the aqueous cleavage of the Ge-H bond of GeH(GeH3)2-H (a cluster model of germanium) by HF, no further explicit waters, etchant at 1 mol/L, direct path with no adduct by ωB97M-V/SMD//B3LYP-D4 (remark: this method missed its lab check; the change with temperature is unreliable; ωB97M-V's barriers for Ge and SiGe are far above those from measured etch rates) → Gibbs free energy of activation ΔG‡ at 80 °C for the greatest climb from the reactants or any previously reached minimum 174.9 kJ/mol, log10 of the Eyring rate constant per bond (s⁻¹) at 80 °C and 1 M etchant -13.0
isolated K⁰–Re⁰ atom pair, lowest electronic state found, unrestricted calculation by scalar-relativistic r2SCAN → number of unpaired electrons (nα − nβ) at r = 1.3 Å 2, number of unpaired electrons (nα − nβ) at r = 1.4 Å 2, number of unpaired electrons (nα − nβ) at r = 2 Å 4, number of unpaired electrons (nα − nβ) at r = 2.2 Å 4, number of unpaired electrons (nα − nβ) at r = 2.4 Å 4, number of unpaired electrons (nα − nβ) at r = 2.6 Å 4
the aqueous equilibrium [WO(O2)2(H2O)2] + H2O2 ⇌ [WO(HO2)(H2O2)(O2)(OH)] + H2O, ligand, in any protonation state: peroxide by ωB97M-V/C-PCM//B3LYP-D4 with no outer waters (remark: not checked against measurements, and ωB97M-V/SMD's mean absolute error on binding constants is 8.1 log units) → common logarithm of the reaction equilibrium constant at 25 °C -4.7
α-cristobalite SiO2(101) with 4.9 Si-H per nm², etch step (*O)3SiH + HF(g) → (*O)3SiF + H2(g) (HF replacing H), A_cell = 1.63 nm² by RPBE//r2SCAN+rVV10 (remark: not checked against measurements) → reactant adsorption energy (negative if bound) -0.03 eV, ΣE(isolated products) − ΣE(isolated reactants) -1.24 eV, reaction energy before product desorption (relative to isolated reactants) -1.20 eV, energy required to desorb the volatile reaction product -0.04 eV
La3Sn4 in Cmcm, r²SCAN geometry, a < b < c setting by r2SCAN + SOC → mean Fermi velocity vF 4.06 ×10⁵ m/s
gas-phase dissociative ionization e⁻ + Te(OH)(OEt) → Te(OH)⁺ + OEt + 2 e⁻ by CCSD(T)//ωB97X-D3(BJ) (remark: not checked against measurements; a structure keeps a stray imaginary mode) → thermochemical reaction threshold ΔE(0 K) 11.03 eV
an adlayer of atomic C on Ni/Si-terminated NiSi(111), 1.16 nm² cell by rev-vdW-DF2 (remark: not checked against measurements; the surface itself rearranges; at best metastable in rev-vdW-DF2) → integral formation energy per adsorbate at 13.0 nm⁻², CH4(g)/H2(g) references 2.37 eV
isolated Ga⁰–Re⁰ atom pair, lowest electronic state found, unrestricted calculation by scalar-relativistic LDA (remark: unlike r2SCAN's) → number of unpaired electrons (nα − nβ) at r = 1.2 Å 0.00, number of unpaired electrons (nα − nβ) at r = 1.4 Å 2
amorphous InGaZnO4, O atom (neighbours Ga at 1.83 Å (which has 4 O), Zn at 1.95 Å (5 O), Zn at 1.98 Å (4 O)), defect-free, quenched sample 8, rearranged to a lower form, 1 eV broadening, energy scale calibrated to ZnO's measured peak by r2SCAN with a full core hole (remark: not checked against measurements; a learned potential made the glass) → oxygen K-edge photoabsorption cross section at peak 1 of 4 1.11 Mb, absolute height of the 2nd of 4 peaks in the oxygen K-edge absorption spectrum 0.59 Mb, photoabsorption cross-section σ at the 3rd of 4 O K-edge peaks 0.50 Mb, cross section at the 4th of 4 maxima in the O K-edge XANES 0.36 Mb
gaseous GeMeI2⁺, singlet, cation of: diiodo(methyl)germanium by ωB97X-D3(BJ) → R_Ge–C 1.916 angstrom, Ge–I distance (center to ligand) 2.389 angstrom, C-Ge-I bond angle (min.) 120 degrees, largest C–Ge–I bond angle 121 degrees, I–Ge–I interatomic angle 118 degrees
bare Au(111) surface, ordered monolayer of the thiol C10H5F17S (R-SH → RS* + ½ H2, R = 1H,1H,2H,2H-perfluorodecyl) by rev-vdW-DF2 (remark: not checked against measurements; without the metal adatoms that real thiolates bind; without the herringbone reconstruction; a small difference, which magnifies errors) → differential reaction energy per molecule from 2.29 to 2.75 molecules/nm² (negative = favorable) -1.1 eV, differential reaction energy per molecule from 2.75 to 3.43 molecules/nm² (negative = favorable) -1.1 eV
amorphous phase of Al3O3N, one Ar atom, most stable site in a single supercell, center 2.14 Å from the nearest unperturbed host atom, shortest guest–host distance d(Ar–O) = 2.50 Å, static by r2SCAN+rVV10 (remark: a learned potential made the glass) → maximum guest harmonic frequency in the frozen-host approximation 310 1/cm, 2nd highest harmonic vibrational wavenumber of the guest in the rigid glass 160 1/cm, ω_harm of the guest (3rd highest mode, fixed host) 90 1/cm
vapor-phase conversion of MoO2I2 and SiH3 into MoO2I and SiH3I by an abstraction mechanism by ωB97X-D3(BJ) → net atomic charge of Mo in the first product by Hirshfeld partitioning 0.79 e, r_Si–I (new bond in product 2) 2.42 angstrom, Mayer bond order (MBO) of the newly formed Si–I bond in the second product 1.14, Hirshfeld charge on Si in the second product 0.28 e
gas-phase electron-impact dissociative ionization e + MnCl(CO)4 → MnCl(CO)3⁺ + CO + 2e by ωB97M-V//ωB97X-D3(BJ) (remark: not checked against measurements; far from the other functionals) → thermochemical reaction threshold ΔE(0 K) 7.64 eV
amorphous In-Ga-Zn-O (In:Ga:Zn = 3:2:1), Ga atom (bonded to 4 O; to 5 O without the defect; 2.13 Å from the defect) at an O vacancy (charge 0; the missing O was bonded to 2 In and 2 Ga; nearest metals In at 2.1 Å, In at 2.1 Å, Ga at 2.1 Å, Ga at 2.4 Å and In at 3.5 Å) by r²SCAN (remark: such values missed their lab check; a learned potential made the glass) → ⁷¹Ga quadrupolar coupling constant C_Q 10.2 MHz, quadrupolar asymmetry 0.50
tetragonal (P42/nmc) HfO2 with Y on 6.25% of the cation sites, Gd on 6.25% of the cation sites and compensating vacancies on 3.12% of the O sites, stress-free, one quasi-random Hf28Y2Gd2O62 cell by r2SCAN+rVV10 (remark: the tetragonal cell is distorted, and is tetragonal only on average) → ρ 10.046 g/cm3, ω_eff of the polar phonons 245 1/cm